The (101) surface of Fe2IrAl3 in P4/mmm (11.0 Å film) was studied in r2SCAN meta-GGA (remark: doubtful), where its E_vac − EF equals 4.10 eV.
Within DFT (PBEsol), VFe2Pd2Pt4 in Cm (remark: doubtful) is found to have a DOS within ~0.4 eV of EF of 0.752 states/eV per atom, a spin polarization P close to the Fermi level of -31.56 %, a largest atomic spin magnetic moment of 2.838 Bohr magnetons and a mixing enthalpy with respect to Fmmm VFe2Pd6 and Fmmm VFe2Pt6 of -10.35 meV atom⁻¹.
An atomically thin sheet of TeP2O6F2 in P-3 (1-layer slab) was studied in N12-SX, where its calculated minimum direct energy gap equals 5.577 eV.
A Pb_Sn center (site 2 of 2) in ZrTiSn2Se8 in P3m1 (1 of 6 replaced) was studied in DFT-LDA (remark: doubtful: it includes the strain energy of another functional's geometry), where its substitutional energy equals 0.90 eV.
the (0 0 1) Fe2Pd8Al surface in C2/m (d_slab = 17.4 Å) was studied in DFT (PBEsol), where its E_vac − EF equals 4.61 eV.
LaHCl2 in R3m was studied in r2SCAN+D3(BJ), where its calculated largest energy gap near the Fermi level equals 4.610 eV and its calculated HOMO-LUMO gap equals 4.610 eV.
Within HSE06 hybrid DFT, the (1 1 0) V4Mo5 surface in I4/mmm (d_slab = 6.5 Å) (remark: doubtful: it includes the strain energy of another functional's geometry) is found to have a surface energy σ of 3.17 J/m^2.
A V_Zr (q = 0) center in ZrAuZn4 in P6/mmm (36 atoms/cell) was studied in r2SCAN meta-GGA, where its DOS within ~0.4 eV of EF equals 0.366 states/eV per atom.
An atomically thin sheet of HfZrTaS6 in P312 (2L) was studied in rVV10, where its E_vac − EF equals 5.40 eV.
A Te_I center (site 2 of 2) in a sheet of Bi2SSeI2 (1 of 12 replaced) was studied in r2SCAN+D3(BJ), where its cell spin magnetic moment equals 1 Bohr magnetons and its largest atomic spin magnetic moment equals 0.392 Bohr magnetons.
Within DFT (PBEsol), the (10-10) ordered Si0.5Sn0.5 surface in P-3m1 (H-passivated thin film, t = 3.7 Å) is found to have a calculated minimum direct energy gap of 1.581 eV.
Within HSE06+D3(BJ), Ag2RhCl6 in R-3 is found to have a DOS within ~0.4 eV of EF of 0.795 states/eV per atom.
Within r2SCAN+SOC, Au2Ag7 in P-62m is found to have a DOS within ~0.2 eV of EF of 0.242 states/eV per atom.
Within r2SCAN meta-GGA, a V_Fe (q = 0) center (site 2 of 4) in Ti3Fe8Al in R3m (36-atom cell, μi = μi(pure element)) (remark: doubtful: it includes the strain energy of another functional's geometry) is found to have a defect formation enthalpy ΔHf of 2.09 eV.
Within DFT-LDA, the (001) surface of WPd4 in I4/m (5.7 Å film) is found to have an E_vac − EF of 5.07 eV.
CaCu3PdZn2 in Fmm2 was studied in PET-OMAD-S (machine-learned potential), where its modulus of rigidity (Hill average) equals 36.09 GPa, its VRH Young's modulus equals 96.76 GPa, its maximum zone-centre vibrational frequency of the computational cell equals 263.4 cm-1, its mixing enthalpy with respect to I4/mmm CaCu4Zn2 and I4/mmm CaPd4Zn2 equals -25.51 meV atom⁻¹, its Poisson's ratio from the Hill-averaged bulk and shear moduli equals 0.341 and its aggregate compressional wave velocity VP equals 4.447 km s⁻¹.
A Sb_Zn center in wurtzite-derived zinc silicon nitride (1 of 8 replaced) was studied in HSE06 hybrid DFT, where its substitutional energy equals 5.79 eV.
A Te_Se center (site 1 of 4) in 6R-tantalum diselenide (1 of 16 replaced) was studied in rVV10 (remark: doubtful: the cells may differ in a second way, such as a distortion that only some of them made, so their differences needn't come from the stated change), where its DOS within ~0.4 eV of EF equals 0.562 states/eV per atom.
Within MS-PBEl, a V_W (q = 0) center (next to 2 S and 4 Se) in Nb2W2S3Se5 in Pm (24-atom cell, μi = μi(pure element)) (remark: doubtful: it includes the strain energy of another functional's geometry) is found to have a defect formation enthalpy ΔHf of 3.84 eV.
Within DFT-LDA, the (1 1 0) La2OSe2 surface in Cmc21 (d_slab = 16.1 Å) is found to have an electron affinity χ of 3.82 eV.
Mn2Bi3 in R-3c was studied in MACE-MPA-0 (machine-learned potential), where its modulus of rigidity (Hill average) equals 21.72 GPa, its VRH Young's modulus equals 57.02 GPa, its elastic stiffness coefficient c11 equals 68.77 GPa, its elastic stiffness coefficient c12 equals 31.41 GPa, its elastic stiffness coefficient c13 equals 45.21 GPa and its elastic stiffness coefficient c33 equals 85.54 GPa.
Cd substituting for Hg in HgZn2Se3 in Cc (1 in 6) was studied in r2SCAN meta-GGA, where its substitutional energy equals -1.03 eV.
Within GFN1-xTB (tight binding), a Sb_Si center (site 3 of 10) in Si5C in Cm (1 of 30 replaced) is found to have a DOS within ~0.4 eV of EF of 0.230 states/eV per atom.
A15 Nb3Si in Pm-3n was studied in PBEsol+SOC, where its DOS within ~0.4 eV of EF equals 1.102 states/eV per atom.